Computed values

Calculations on the Zn-O pair (Zn_Si–O_i) in silicon (charge -1, spin 1/2, about Cs symmetry, nucleus: Si with 4 Si at 2.36 to 2.37 Å, 5.56 Å from the atom with the most spin) with HSE06 hybrid DFT (remark: the isotropic part lacks core polarization) yield an isotropic hyperfine constant a(²⁹Si) of -41.8 MHz and an anisotropic ²⁹Si hyperfine constant b (A∥ = a + 2b) of -5.87 MHz.
With r2SCAN-D4//ωB97X-D3(BJ), we obtain for the vapor-phase ligand metathesis of SiHCl3 with Zn(C2H5)2 giving SiCl3CH2CH3 and ZnH(C2H5) (remark: not checked against measurements) a reaction enthalpy ΔHr (298 K) of -47.5 kJ mol⁻¹.
With RPBE//r2SCAN+rVV10, we obtain for the reaction H* + H* → H2(g) (recombinative desorption) at the two atoms of one dimer (Si-H and Si-H) on otherwise clean 2×1-reconstructed Si(001) with one Ge atom at the closest like top site that shares no bond with the site (surface cell area 2.36 nm²) (remark: not checked against measurements) a ΔE_rxn (separated products) of 1.65 eV, a reaction energy ΔE before by-product desorption, products adsorbed of 1.67 eV and a ΔE_des of the gaseous product of -0.02 eV.
With LAK on r2SCAN geometries, we obtain for a Ga atom (bonded to 4 O; 2.73 Å from the defect) at interstitial H (charge +1; as a hydroxyl; nearest metals Zn at 2.3 Å, Ga at 2.4 Å, Ga at 2.7 Å, Zn at 2.8 Å and Zn at 3.2 Å) in amorphous phase of In-Ga-Zn-O with 1:1:4 cation stoichiometry (remark: such values missed their lab check; a learned potential made the glass; includes a lasting rearrangement of the glass) a quadrupole interaction constant C_Q of the ⁷¹Ga nucleus of 32.7 MHz.
Calculations on the reactant complex of the gas-phase oxygen transfer MoCp2 + N2O → MoOCp2 + N2 (triplet electronic state) with r2SCAN-D4//ωB97X-D3(BJ) (remark: not checked against measurements) yield an enthalpy minus the summed enthalpies of the isolated reactants, all at 298 K of -10.8 kJ mol⁻¹.
With transition-state theory on r2SCAN+rVV10, we obtain for the reaction MoOCl4 → MoOCl4* (with its Mo=O added across a bond of the surface's Si, which opens) on amorphous SiO2 with Si-bound CH3 groups at an areal density of 4.1 nm⁻² (10 Pa gas pressure, 1.45 nm² cell) (remark: this method missed its lab check on sticking probabilities; an unconfirmed saddle; may include the release of crowding strain; one patch of a glass that a learned potential made; the slab may have a lower form; with estimated vibrations) an Ea(from adsorbed state, 250 °C) in the Arrhenius rate law of 1.33 eV, a log10 of the pre-exponential factor for the reaction from the adsorbed state in s⁻¹ at 250 °C of 12.7, a log10 k_fwd (k_fwd in s⁻¹, adsorbed reactant) at 250 °C of -0.1, a decadic logarithm of the reverse reaction rate constant, k in s⁻¹, at 250 °C of 7.7 and a log10 of the site-normalised forward rate (s⁻¹) at 250 °C, reverse step neglected of -8.2.
Calculations on the dissociation of adsorbed BCl into adsorbed B and Cl on Ir(111) with r2SCAN+rVV10//rev-vdW-DF2 (remark: the same calculation in rev-vdW-DF2 missed its lab check) yield an activation barrier relative to the adsorbed reactant of 1.20 eV.
With r2SCAN+rVV10, we obtain for one NH3 molecule in a-Si4O5N2 (TS geometry, bottleneck site of one supercell, within a ring formed by 6 Si, 1 N and 5 O atoms, centred 1.67 Å from the closest atom of the undistorted network, shortest contact H···O = 1.78 Å) (remark: a learned potential made the glass) a highest harmonic frequency of the guest (host atoms fixed) of 3600 1/cm, a 2nd highest harmonic vibrational wavenumber of the guest in the rigid glass of 3530 1/cm, an ω_harm of the guest (3rd highest mode, fixed host) of 3440 1/cm, a 4th highest harmonic normal-mode frequency of the gas species with the glass network fixed of 1630 1/cm, a 5th highest harmonic normal-mode frequency of the gas species with the glass network fixed of 1610 1/cm and a 6th highest harmonic normal-mode frequency of the gas species with the glass network fixed of 1320 1/cm.
With B2GP-PLYP-D3(BJ)//ωB97X-D3(BJ), we obtain for H atom loss from gaseous NHBr2 to form NBr2 (remark: not checked against measurements) a ΔE_diss(0 K) of 3.43 eV.
Calculations on the reaction GaH2(NH3)(g) + e⁻ → GaH(NH3)⁻(g, weakly bound fragment complex) + H(g) with ωB97M-V//ωB97X-D3(BJ) (remark: not checked against measurements) yield an Eth (thermochemical, 0 K) of 2.03 eV.
With harmonic transition-state theory on rev-vdW-DF2, we obtain for Mo(NH3)Cl4* decomposition to Mo(NH2)Cl4* + H* over Mo/N-terminated β-Mo2N(001) (remark: this method missed its lab check on barriers) a log10 of the forward rate coefficient in s⁻¹ at 200 °C of 0.4, a log10 of the forward rate coefficient in s⁻¹ at 300 °C of 2.4, a log10 of the forward rate coefficient in s⁻¹ at 400 °C of 3.9 and a log10(k_rev/s⁻¹) at 300 °C, per site at unit coverages of 0.1.
With transition-state theory on r2SCAN+rVV10 (no better than guessing on published processes), we obtain for the initial uptake of tris(dimethylamino)silane with no inhibitor on clean copper (111) versus OH-terminated amorphous SiO2 (4.1 OH/nm²) (precursor pressure at the surface 10 Pa) (remark: this method missed its lab check on sticking probabilities; first steps on ideal surfaces, not a film's selectivity; one patch of a glass that a learned potential made; the slab has a lower form; this approach missed its lab check on selectivity; uptake on Cu(111) may be too high) a log10 of the relative uptake rate on Cu(111) versus SiO2 at 150 °C of 1.7, a log10 of the relative uptake rate on Cu(111) versus SiO2 at 250 °C of 2.8 and a log10 of the relative uptake rate on Cu(111) versus SiO2 at 350 °C of 3.5.
Calculations on SiH3I* → SiH2I* + H* on the Si-terminated TaSi2(10-12) surface with harmonic transition-state theory on RPBE//rev-vdW-DF2 (remark: it probably has a faster way to split; the saddle is mainly another motion than the bond's breaking; the reactant is unbound in this method, so this means little) yield a log10 of the forward rate coefficient in s⁻¹ at 200 °C of 12.5, a log10 of the forward rate coefficient in s⁻¹ at 300 °C of 12.4 and a log10 of the forward rate coefficient in s⁻¹ at 400 °C of 12.3.
With r2SCAN meta-GGA, we obtain for a Ga atom (bonded to 5 O; 3.17 Å from the defect) at an O vacancy holding one H (charge -1; as H on metal; the missing O was bonded to 3 Ga; nearest metals Ga at 1.6 Å, Ga at 1.8 Å, Ga at 2.1 Å, Ga at 3.4 Å and Ga at 3.6 Å) in amorphous In-Ga-Zn oxide (In:Ga:Zn = 1:3:2) (remark: such values missed their lab check; a learned potential made the glass; metals trap two of the electrons, and in HSE06 such forms are almost never as stable as charge +1) a quadrupole interaction constant C_Q of the ⁷¹Ga nucleus of -24.7 MHz and a quadrupolar asymmetry of 0.20.
With r2SCAN+rVV10, we obtain for a Hf atom (in Cl3Hf; bonded to 3 Cl, and to 3 N of the surface) of the adsorbed product of the step N-H* + HfCl4 → N-HfCl3* + HCl on θ-TaN(0001), with a full layer of NH in the places of the next N (1.12 nm⁻² coverage) (remark: an idealized termination; the product may have lower forms) a length of the shortest hafnium–chlorine bond of 2.41 Å, a largest bond length d(Hf–Cl) of 2.49 Å, a shortest Hf–N_surf bond distance of 2.08 Å, a longest Hf–N bond length to the surface of 2.30 Å and a vertical position with respect to the top non-H surface atom prior to adsorption of 1.5 Å.
With LC-ωPBE-D3(BJ)/SMD//B3LYP-D4, we obtain for aqueous In-N scission with OH⁻ as the etching species (In(OH)2(H2O)-NHIn(OH)2(H2O) cluster for InN) (explicit solvation by 3 extra waters, 1 molar etchant, hydrolytic mechanism) (remark: this method missed its lab check; the change with temperature is unreliable; the metal has fewer neighbors than in many solids, so may react far more easily than its film; the metal may hold too few waters; ωB97M-V's barriers on metals are below measured ones; forms with a further bridge, which can be much lower, were left out) a common logarithm of the transition-state theory (TST) rate per bond per second in 1 molar etchant at 80 °C of 4.5.
With r2SCAN+rVV10//rev-vdW-DF2, we obtain for the reaction CpH* → (Cp)* + H* on Al-terminated θ-CuAl2(001) (remark: the same calculation in rev-vdW-DF2 missed its lab check) an activation barrier relative to the adsorbed reactant of 1.32 eV and a transition-state energy relative to the gas-phase reactant of -0.41 eV.
Calculations on a vacancy of Cu in amorphous Cu50Zr50 (mean over sites) with PBEsol on r2SCAN geometries (remark: not checked against measurements; a learned potential made the glass; sites were chosen for an easy hop of the host's atom) yield a vacancy formation energy relative to bulk Cu of 1.22 eV.
Calculations on gaseous SiF4(NMe3) (name: tetrafluoro(trimethylamine)silicon) with ωB97M-V//ωB97X-D3(BJ) (remark: not checked against measurements; the ion is at best metastable; a dipole-bound anion wouldn't show in this basis) yield an adiabatic EA with the anion optimized to a complex of weakly interacting fragments of -0.82 eV.
With DFT (PBEsol), we obtain for a 2-atom Cu cluster on TiN(111), with a full layer of F in the places of the next N (unreacted with the surface) (remark: the same calculation in r2SCAN+rVV10 missed its lab check; an idealized termination) an energy of the heaped or upright form less the flat-lying form of -0.24 eV.
Calculations on an O atom (bonded to 1 Ga and 2 Zn; 2.78 Å from the defect) at interstitial H (charge -1; as H on metal; nearest metals Ga at 1.6 Å, Zn at 2.0 Å, Zn at 2.8 Å, Zn at 2.9 Å and Zn at 3.1 Å) in gallium zinc oxide (amorphous, 1 Ga per 5 Zn) with r2SCAN meta-GGA (remark: such values missed their lab check; a learned potential made the glass; usually not the lowest form at this charge; includes a lasting rearrangement of the glass; the sign means little, as η is near 1) yield a nuclear quadrupole coupling constant C_Q of ¹⁷O of -3.63 MHz and a quadrupolar asymmetry of 0.92.
Calculations on the reaction [C5H5N]H* + HfCl4 → [C5H5N]HfCl3* + HCl at a full inhibitor layer of pyridine (bound by pyridine + H* → C5H6N*; 1.4 per nm²), less one molecule per cell, on amorphous TiO2 surface bearing 4.1 OH groups per nm² (1.46 nm² surface unit cell) with r2SCAN+rVV10 (remark: one patch of a glass that a learned potential made) yield a Bader charge on the reacting H atom in the transition state of 0.40 e, a Bader charge on the reacting N atom in the transition state of -1.39 e, a Bader charge on the reacting Hf atom in the transition state of 2.51 e and a Bader charge on the reacting Cl atom in the transition state of -0.43 e.
With r2SCAN+rVV10, we obtain for 1L-MoS2 after adsorption of 0.7 O/nm² (surface unit cell of 1.40 nm²) (remark: from a provisional projection) an O-S ICOHP (avg.), added O attached to 1 S of -12.47 eV and an ICOBI-derived mean bond order of O–S bonds formed by added O having 1 S in the first coordination shell of 1.11.
With r2SCAN meta-GGA, we obtain for S on the Al site at the Σ3 (112)[1-10] symmetric tilt grain boundary of CsCl-type NiAl (1.24 at/nm² of solute) (remark: not checked against measurements) a segregation energy at the most favorable site relative to the corresponding bulk NiAl site, negative if segregating of -0.82 eV.
Calculations on Al at an interstitial site in zinc-blende boron phosphide (growth conditions chosen to minimise the dopant's formation energy, Al chemical potential -0.79 eV referenced to the element) with r2SCAN with HSE06 band edges (remark: a lower state may be missing; not checked against measurements) yield a formation energy at the VBM for charge state +1 of 7.32 eV and a formation energy at the VBM for charge state 0 of 9.01 eV.
With scalar-relativistic Hartree-Fock, we obtain for the Cd + Cs system (two neutral atoms in free space) (head-on approach along the lowest potential curve found, at the stated c.m. energy) (remark: not checked against measurements) a closest-approach distance at 1 eV of 3.059 Å, a closest-approach distance at 3 eV of 2.522 Å, a closest-approach distance at 10 eV of 1.997 Å, a closest-approach distance at 30 eV of 1.616 Å, a closest-approach distance at 100 eV of 1.270 Å and a closest-approach distance at 300 eV of 1.006 Å.
Calculations on HfCp(NMe2)3 adsorbed on bare Cu2O(111) (non-dissociative adsorption, θ = 0.81 nm⁻²) with rev-vdW-DF2//r2SCAN+rVV10 (remark: not checked against measurements; partly dissociated, with a bond stretched by over 18%; distant slab atoms move, so it may depend on the cell's size; the surface is metastable, as it has a lower form) yield an adsorption energy (negative if bound) of -2.77 eV.
Calculations on bis(ethylcyclopentadienyl)ruthenium adsorbed on a full inhibitor layer of acetylacetone (enol) (bound by Hacac → C5H7O2* + ½ H2; 2.7 per nm²), less one molecule per cell, on clean Cu(111) surface (10 Pa gas pressure, 1.48 nm² cell) with transition-state theory on optB88-vdW//r2SCAN+rVV10 (remark: not checked against measurements; the inhibitors move aside, over an unknown barrier; with estimated vibrations) yield a base-10 logarithm of the equilibrium fractional coverage of the intact adsorbate at 250 °C, without reactions of -4.4.
With HSE06 hybrid DFT, we obtain for Cl on O's site in a stack of monoclinic HfO2(010) between TiN(001) electrodes with 7.5 more O per nm² (9.6 Å from the electrode's outer plane at interface 1, in the monoclinic HfO2, at a site bonded to 3 Hf, 9.4×10¹³ per cm²) (remark: one site in one model) a charge state q(EF = EF,electrode) of 1 e, an electron transfer to the electrode from the defect (QTAIM/Bader), number of electrons of 0.37, a d(Cl–Hf), shortest bond of the Cl atom of 2.39 Å and a Bader charge of the Cl atom of -0.69 e.
Calculations on the Si vacancy on Si/V-terminated C40 VSi2(0001) (ideal cut) with DFT (PBEsol) (remark: the same calculation in r2SCAN missed its lab check on pure metals' adatoms; its lowest form is V vacancy plus V on Si's site; uses lower magnetic states in which it wasn't relaxed; this ideal face wouldn't be stable in equilibrium) yield a hopping barrier in the faster of two perpendicular in-plane directions of 0.63 eV, an activation energy of diffusion, formation plus migration (along the faster of two perpendicular surface axes, stoichiometric crystal at 300 °C) of 1.58 eV, a migration barrier counted from the lowest metastable state on its path (along the faster of two perpendicular surface axes) of 0.48 eV, an E_mig along the slower of two orthogonal surface directions of 1.08 eV, an activation energy of diffusion, formation plus migration (along the slower of two perpendicular surface axes, stoichiometric crystal at 300 °C) of 2.03 eV and a migration barrier counted from the lowest metastable state on its path (along the slower of two perpendicular surface axes) of 0.93 eV.
Calculations on the gas-phase reaction Ti(C5Me5)(OtBu)3 → Ti(C5Me5)(OtBu)2 + OtBu with a collision-limit estimate on ωB97M(2)//PBE0-D3(BJ) (remark: not checked against measurements) yield a log10(k∞,max/s⁻¹) at 200 °C of -20.2, a log10(k∞,max/s⁻¹) at 300 °C of -13.0 and a log10(k∞,max/s⁻¹) at 400 °C of -8.0.
With HSE06 on r2SCAN+rVV10 geometries, we obtain for Hf0.5Zr0.5O2:Al (6.25 cat%) in the monoclinic P21/c phase with compensating V_O on 1.56% of sites (-1% biaxial strain relative to the polar phase's (001) plane, lowest-energy orientation for this phase, one Hf15Zr15Al2O63 SQS cell) (remark: not checked against measurements) a calculated Eg (counting any defect levels) of 5.41 eV.